Calculated properties

- interstitial H in amorphous InGaZnO4 of low density (5.53 g/cm³), 168-atom sample no. 6, Fermi level at the conduction band minimum, against ½H2: HSE06 (remark: a learned potential made the glass; not checked against measurements) formation energy of the energetically most favourable site, charge +1 -0.83 eV, minimum E_form over sites (q = -1, non-hydride structures omitted at q = -1) 0.55 eV
- H_i defect in amorphous Ga-Zn oxide, cation ratio Ga:Zn = 1:1, sample #6 (162 atoms), Fermi level at the CBM, relative to ½H2: HISS (remark: a learned potential made the glass; not checked against measurements; includes a lasting rearrangement of the glass) minimum E_form over sites (q = -1, hydroxyl next to 2 trapped electrons) 0.04 eV
- oxygen vacancy in amorphous indium–zinc oxide (In:Zn atomic ratio 1:2), sample #3 (156 atoms), Fermi level at the CBM, relative to ½O2: r²SCAN (remark: a learned potential made the glass; not checked against measurements) formation energy of the energetically most favourable site, charge +2 1.32 eV, formation energy of the energetically most favourable site, charge 0 2.40 eV
- an O vacancy in amorphous In-Ga oxide (In:Ga = 2:1), 180-atom sample no. 4, Fermi level at the conduction band minimum, against ½O2: HSE06 (remark: a learned potential made the glass; not checked against measurements) formation energy of the energetically most favourable site, charge +2 1.51 eV, formation energy of the energetically most favourable site, charge 0 2.76 eV
- oxygen vacancy in amorphous indium–gallium oxide (In:Ga atomic ratio 1:1), sample #4 (180 atoms), Fermi level at the CBM, relative to ½O2: HISS (remark: a learned potential made the glass; not checked against measurements) formation energy of the energetically most favourable site, charge 0 2.35 eV
- H interstitial in 4:1:1 (In:Ga:Zn) amorphous In-Ga-Zn oxide, sample #7 (174 atoms), Fermi level at the CBM, relative to ½H2: HISS (remark: a learned potential made the glass; not checked against measurements) minimum E_form over sites (q = -1, non-hydride structures omitted at q = -1) 0.02 eV
- O vacancy in a-In2O3, sample #7 (180 atoms), Fermi level at the CBM, relative to ½O2: HSE06 (relaxed in HSE06) (remark: a learned potential made the glass; not checked against measurements) formation energy of the energetically most favourable site, charge +2 1.16 eV, formation energy of the energetically most favourable site, charge 0 1.84 eV
- H interstitial in 2:3:1 (In:Ga:Zn) amorphous In-Ga-Zn oxide, sample #2 (174 atoms), Fermi level at the CBM, relative to ½H2: HISS (remark: a learned potential made the glass; not checked against measurements) formation energy of the energetically most favourable site, charge +1 -0.99 eV, minimum E_form over sites (q = -1, non-hydride structures omitted at q = -1) -0.04 eV
- oxygen vacancy in amorphous In–Ga–Zn–O (In:Ga:Zn = 3:1:1), sample #3 (168 atoms), Fermi level at the CBM, relative to ½O2: DD-PBE0 (remark: a learned potential made the glass; not checked against measurements) formation energy of the energetically most favourable site, charge +2 2.40 eV, formation energy of the energetically most favourable site, charge 0 2.22 eV
- interstitial H in amorphous In-Ga-Zn oxide (In:Ga:Zn = 1:3:6), 154-atom sample no. 8, Fermi level at the conduction band minimum, against ½H2: HSE06 (relaxed in HSE06) (remark: a learned potential made the glass; not checked against measurements; includes a lasting rearrangement of the glass) minimum E_form over sites (q = -1, hydroxyl next to 2 trapped electrons) 0.20 eV
- H interstitial in 5:1:6 (In:Ga:Zn) amorphous In-Ga-Zn oxide, sample #1 (162 atoms), Fermi level at the CBM, relative to ½H2: DD-PBE0 (remark: a learned potential made the glass; not checked against measurements; includes a lasting rearrangement of the glass) minimum E_form over sites (q = -1, hydroxyl next to 2 trapped electrons) 0.22 eV
- H interstitial in 3:2:1 (In:Ga:Zn) amorphous In-Ga-Zn oxide, sample #2 (174 atoms), Fermi level at the CBM, relative to ½H2: HSE06 (relaxed in HSE06) (remark: a learned potential made the glass; not checked against measurements; includes a lasting rearrangement of the glass) minimum E_form over sites (q = -1, hydroxyl next to 2 trapped electrons) -0.46 eV
- H interstitial in 2:1:3 (In:Ga:Zn) amorphous In-Ga-Zn oxide, sample #2 (162 atoms), Fermi level at the CBM, relative to ½H2: HSE06 (remark: a learned potential made the glass; not checked against measurements; includes a lasting rearrangement of the glass) minimum E_form over sites (q = -1, hydroxyl next to 2 trapped electrons) 0.06 eV
- H interstitial in 2:1:2 (In:Ga:Zn) amorphous In-Ga-Zn oxide, sample #6 (161 atoms), Fermi level at the CBM, relative to ½H2: DD-PBE0 (remark: a learned potential made the glass; not checked against measurements) formation energy of the energetically most favourable site, charge +1 -0.84 eV, minimum E_form over sites (q = -1, non-hydride structures omitted at q = -1) 0.59 eV, minimum E_form over sites (q = -1, hydroxyl next to 2 trapped electrons) -0.59 eV
- H_i defect in amorphous In-Zn oxide, cation ratio In:Zn = 1:5, sample #6 (150 atoms), Fermi level at the CBM, relative to ½H2: r²SCAN (remark: a learned potential made the glass; not checked against measurements; the trap may ionise in a larger cell; includes a lasting rearrangement of the glass) minimum E_form over sites (q = -1, hydroxyl next to 2 trapped electrons) 0.71 eV
- interstitial H in amorphous In-Ga-Zn oxide (In:Ga:Zn = 2:2:1), 168-atom sample no. 7, Fermi level at the conduction band minimum, against ½H2: HISS (remark: a learned potential made the glass; not checked against measurements; includes a lasting rearrangement of the glass) minimum E_form over sites (q = -1, hydroxyl next to 2 trapped electrons) -0.20 eV
- oxygen vacancy in amorphous gallium–zinc oxide (Ga:Zn atomic ratio 5:1), sample #6 (174 atoms), Fermi level at the CBM, relative to ½O2: HISS (remark: a learned potential made the glass; not checked against measurements) formation energy of the energetically most favourable site, charge +2 4.75 eV, formation energy of the energetically most favourable site, charge 0 3.08 eV
- oxygen vacancy in amorphous gallium–zinc oxide (Ga:Zn atomic ratio 1:5), sample #1 (150 atoms), Fermi level at the CBM, relative to ½O2: DD-PBE0 (remark: a learned potential made the glass; not checked against measurements; corrected for the glass's own relaxation) formation energy of the energetically most favourable site, charge +2 3.79 eV
- oxygen vacancy in amorphous In–Ga–Zn–O (In:Ga:Zn = 2:1:1), sample #7 (171 atoms), Fermi level at the CBM, relative to ½O2: HSE06 (relaxed in HSE06) (remark: a learned potential made the glass; not checked against measurements) formation energy of the energetically most favourable site, charge +2 1.71 eV, formation energy of the energetically most favourable site, charge 0 2.17 eV
- H interstitial in 1:3:2 (In:Ga:Zn) amorphous In-Ga-Zn oxide, sample #3 (168 atoms), Fermi level at the CBM, relative to ½H2: r²SCAN (remark: a learned potential made the glass; not checked against measurements) formation energy of the energetically most favourable site, charge +1 -1.25 eV, minimum E_form over sites (q = -1, non-hydride structures omitted at q = -1) 0.84 eV, minimum E_form over sites (q = -1, hydroxyl next to 2 trapped electrons) 0.34 eV
- an O vacancy in amorphous In-Ga-Zn oxide (In:Ga:Zn = 1:2:1), 171-atom sample no. 2, Fermi level at the conduction band minimum, against ½O2: HSE06 (relaxed in HSE06) (remark: a learned potential made the glass; not checked against measurements) formation energy of the energetically most favourable site, charge 0 2.52 eV
- oxygen vacancy in amorphous In–Ga–Zn–O (In:Ga:Zn = 5:1:3), sample #5 (168 atoms), Fermi level at the CBM, relative to ½O2: HSE06 (relaxed in HSE06) (remark: a learned potential made the glass; not checked against measurements) formation energy of the energetically most favourable site, charge +2 1.57 eV
- an O vacancy in amorphous In-Zn oxide (In:Zn = 5:1), 174-atom sample no. 2, Fermi level at the conduction band minimum, against ½O2: DD-PBE0 (remark: a learned potential made the glass; not checked against measurements) formation energy of the energetically most favourable site, charge +2 1.77 eV, formation energy of the energetically most favourable site, charge 0 2.03 eV
- H interstitial in 10:1:1 (In:Ga:Zn) amorphous In-Ga-Zn oxide, sample #1 (177 atoms), Fermi level at the CBM, relative to ½H2: HISS (remark: a learned potential made the glass; not checked against measurements) formation energy of the energetically most favourable site, charge +1 -1.60 eV, minimum E_form over sites (q = -1, non-hydride structures omitted at q = -1) 0.50 eV